Calculated properties

Crystal, System, Functional, Remark, Result
hydroxyl-covered α-Al₂O₃(0001) surface bearing 15.3 bridging OH groups nm⁻², "reaction O-H* + Si(nPr)Cl3 → O-Si(nPr)Cl2* + HCl (first ligand exchange), in-plane supercell area 1.37 nm²", transition-state theory on ωB97M-V//r²SCAN+rVV10, r2SCAN+rVV10 missed its lab check on barriers, "log10 of the rate constant of crossing the barrier in s⁻¹ (from the adsorbed state, 100 °C) -5.1; log10 of the rate constant of crossing the barrier in s⁻¹ (from the adsorbed state, 200 °C) -1.6; log10 of the rate constant of crossing the barrier in s⁻¹ (from the adsorbed state, 300 °C) 0.7; log10 of the rate constant of crossing the barrier in s⁻¹ (from the adsorbed state, 400 °C) 2.3"
"Cl-terminated Ge(100)-(2×1), one Cl per dimer atom", "etch step (*Ge)GeCl3 + *Ge-Cl → *Ge-*Ge + GeCl4(g), where the two that stay were already bonded before the step (GeCl4 leaving, with a neighbour's Cl; once the site has reacted with 2 Cl2), 1.28 nm² slab cell", transition-state theory on rev-vdW-DF2//r²SCAN+rVV10, r2SCAN+rVV10 missed its lab check on barriers; includes the strain of a crowded layer, log10 of the rate constant of crossing the barrier in s⁻¹ (25 °C) 10.3; log10 of the rate constant of crossing the barrier in s⁻¹ (250 °C) 11.8
otherwise H-covered Si(001)-2×1 at ε∥ = −3.0%, "reaction Cl* + H* → HCl(g) (recombinative desorption) at the two atoms of one dimer (Si-Cl and Si-H), in-plane supercell area 2.22 nm²", transition-state theory on ωB97M-V//r²SCAN+rVV10 with a CCSD(T) cluster correction, r2SCAN+rVV10 missed its lab check on barriers; the products lie above the transition state; the saddle may be that of another motion, log10 of the rate constant of crossing the barrier in s⁻¹ (400 °C) -6.2; log10 of the rate constant of crossing the barrier in s⁻¹ (600 °C) -1.4; log10 of the rate constant of crossing the barrier in s⁻¹ (800 °C) 1.7; log10 of the rate constant of crossing the barrier in s⁻¹ (1000 °C) 3.7
otherwise clean GaN(10-10), "reaction C2H5* + H* → C2H6(g) (recombinative desorption) at two bonded surface atoms (Ga-C2H5 and N-H), 1.32 nm² cell", transition-state theory on RPBE//r²SCAN+rVV10, r2SCAN+rVV10 missed its lab check on barriers, log10 of the rate constant of crossing the barrier in s⁻¹ (700 °C) 1.9; log10 of the rate constant of crossing the barrier in s⁻¹ (900 °C) 3.9; log10 of the rate constant of crossing the barrier in s⁻¹ (1100 °C) 5.3
"hydrogen-passivated (2×1) reconstruction of the silicon (001) surface, outside the reaction site", "reaction Si2H6(g) → SiH3* + SiH3* (dissociative adsorption; SiH3 goes to the As atom and SiH3 to the Si atom) at the two atoms of one dimer (bare Si and bare As), in-plane supercell area 2.36 nm²", transition-state theory on r²SCAN+rVV10, this method missed its lab check on barriers, "log10 of the rate constant of crossing the barrier in s⁻¹ (from the adsorbed state, 800 °C) 10.5"
"NH₂/NH-terminated β-Si₃N₄(0001) (6.0 NH₂ nm⁻², 6.0 NH nm⁻²)", "reaction N-H* + Zr(NMe2)4 → N-Zr(NMe2)3* + HNMe2 (first ligand exchange), in-plane supercell area 1.50 nm²", transition-state theory on rev-vdW-DF2//r²SCAN+rVV10, r2SCAN+rVV10 missed its lab check on barriers, "log10 of the rate constant of crossing the barrier in s⁻¹ (from the adsorbed state, 100 °C) 4.1; log10 of the rate constant of crossing the barrier in s⁻¹ (from the adsorbed state, 200 °C) 5.9; log10 of the rate constant of crossing the barrier in s⁻¹ (from the adsorbed state, 300 °C) 7.1; log10 of the rate constant of crossing the barrier in s⁻¹ (from the adsorbed state, 400 °C) 7.9"
"2×1-reconstructed Si₀.₅Ge₀.₅(100) surface, one H per dimer atom", "etch step (*Ge)2(*SiH)GeF + HF(g) + H2O(g) → (*Ge)(*SiH)GeF2 + *GeH + H2O(g) (HF breaking the Ge-Ge back bond, with H2O as the proton's relay), 1.22 nm² slab cell", transition-state theory on ωB97M-V//r²SCAN+rVV10, r2SCAN+rVV10 missed its lab check on barriers; one random arrangement of the alloy, "log10 of the rate constant of crossing the barrier in s⁻¹ (from the adsorbed state, 25 °C) -17.3; log10 of the rate constant of crossing the barrier in s⁻¹ (from the adsorbed state, 250 °C) -4.9; log10 of the rate constant of crossing the barrier in s⁻¹ (from the adsorbed state, 600 °C) 1.8"
clean GaSb (110), "reaction Be (adatom) + Ga (top layer) → Be (top layer) + Ga (adatom) (an adatom's exchange into the top layer), in-plane supercell area 1.58 nm²", transition-state theory on r²SCAN+rVV10, not checked against measurements, log10 of the rate constant of crossing the barrier in s⁻¹ (400 °C) 11.1; log10 of the rate constant of crossing the barrier in s⁻¹ (550 °C) 11.3; log10 of the rate constant of crossing the barrier in s⁻¹ (700 °C) 11.5
amorphous SiO2 with 4.1 OH per nm², "reaction O-H* + SiH2I2 → O-SiHI2* + H2 (first ligand exchange), 1.45 nm² cell", transition-state theory on rev-vdW-DF2//r²SCAN+rVV10, r2SCAN+rVV10 missed its lab check on barriers; a lower path may exist; one patch of a glass that a learned potential made, "log10 of the rate constant of crossing the barrier in s⁻¹ (from the adsorbed state, 300 °C) 0.9; log10 of the rate constant of crossing the barrier in s⁻¹ (from the adsorbed state, 400 °C) 2.5"
"clean, fully strained Si₀.₇₅Ge₀.₂₅(001)-2×1, lattice-matched in plane to Si (strain −1.0%)", "reaction SiH2Cl2(g) → SiHCl2* + H* (dissociative adsorption; SiHCl2 goes to the Ge atom and H to the Si atom) at the two atoms of one dimer (bare Si and bare Ge), in-plane supercell area 2.36 nm²", transition-state theory on HSE06-D3(BJ)//r²SCAN+rVV10, r2SCAN+rVV10 missed its lab check on barriers; one random arrangement of the alloy, "log10 of the rate constant of crossing the barrier in s⁻¹ (from the adsorbed state, 800 °C) 9.9; log10 of the rate constant of crossing the barrier in s⁻¹ (from the adsorbed state, 1000 °C) 10.2"
otherwise H-covered 4H-SiC(000-1) with bilayer steps, "reaction SiH3* + H* → SiH2* + H2(g) (elimination from an adsorbed fragment; the group's H leaves with the other site's H) at two neighbouring atoms of a step's edge (Si-SiH3 and Si-H), 2.62 nm² cell", transition-state theory on HSE06-D3(BJ)//r²SCAN+rVV10 with a ωB97M-V cluster correction, not checked against measurements, log10 of the rate constant of crossing the barrier in s⁻¹ (1100 °C) 2.4; log10 of the rate constant of crossing the barrier in s⁻¹ (1350 °C) 4.3; log10 of the rate constant of crossing the barrier in s⁻¹ (1600 °C) 5.6
clean Al₀.₂₅Ga₀.₇₅N (101̄0), "reaction NH3(g) → NH2* + H* (dissociative adsorption; NH2 goes to the Ga atom and H to the N atom) at two bonded surface atoms (bare Ga and bare N), in-plane supercell area 1.29 nm²", transition-state theory on ωB97M-V//r²SCAN+rVV10, r2SCAN+rVV10 missed its lab check on barriers; one random arrangement of the alloy; the adsorbed state is at another site, "log10 of the rate constant of crossing the barrier in s⁻¹ (from the adsorbed state, 700 °C) 7.5; log10 of the rate constant of crossing the barrier in s⁻¹ (from the adsorbed state, 900 °C) 8.5; log10 of the rate constant of crossing the barrier in s⁻¹ (from the adsorbed state, 1100 °C) 9.2"
H-terminated AlN(0001) apart from the reaction site, "reaction GaCH3(g) + NH2* → NH(GaH(CH3))* (insertion in a surface bond) at a surface Al atom, 0.75 ML H coverage, H on an adjacent Al, 1.00 nm² surface cell", transition-state theory on r²SCAN+rVV10, not checked against measurements; a higher saddle may lie on the way; an electron probably moves on adsorption; the surface has already gained unpaired spins; the surface rearranged as it relaxed, "log10 of the rate constant of crossing the barrier in s⁻¹ (from the adsorbed state, 1100 °C) 9.3; log10 of the rate constant of crossing the barrier in s⁻¹ (from the adsorbed state, 1350 °C) 9.9; log10 of the rate constant of crossing the barrier in s⁻¹ (from the adsorbed state, 1600 °C) 10.4"
clean (110) surface of Mo, "reaction SiCl4 → SiCl3* + Cl* (dissociative adsorption), in-plane supercell area 1.12 nm²", transition-state theory on r²SCAN+rVV10, this method missed its lab check on barriers, "log10 of the rate constant of crossing the barrier in s⁻¹ (from the adsorbed state, 100 °C) 11.6; log10 of the rate constant of crossing the barrier in s⁻¹ (from the adsorbed state, 200 °C) 11.8; log10 of the rate constant of crossing the barrier in s⁻¹ (from the adsorbed state, 300 °C) 11.9; log10 of the rate constant of crossing the barrier in s⁻¹ (from the adsorbed state, 400 °C) 12.0"
clean a-HfO₂, "ligand transfer O* + COCl2 → O-COCl* + Cl*, which hands Cl to a top Hf atom (originally bonded to 5 O), 1.19 nm² slab cell", transition-state theory on rev-vdW-DF2//r²SCAN+rVV10, not checked against measurements; one patch of a glass that a learned potential made, "log10 of the rate constant of crossing the barrier in s⁻¹ (from the adsorbed state, 150 °C) 8.7; log10 of the rate constant of crossing the barrier in s⁻¹ (from the adsorbed state, 250 °C) 9.4; log10 of the rate constant of crossing the barrier in s⁻¹ (from the adsorbed state, 350 °C) 10.0"
W(110) with 0.9×10¹⁴ cm⁻² Br adsorbed on the terrace, "etch step *WBr + *Br → WBr2(g) (the W is an adatom, and takes Br from the terrace), 1.13 nm² slab cell", transition-state theory on RPBE//r²SCAN+rVV10, not checked against measurements; a higher saddle may lie on the way; the initial surface has a lower form; the products lie above the transition state, log10 of the rate constant of crossing the barrier in s⁻¹ (25 °C) 8.1; log10 of the rate constant of crossing the barrier in s⁻¹ (250 °C) 10.0; log10 of the rate constant of crossing the barrier in s⁻¹ (600 °C) 11.1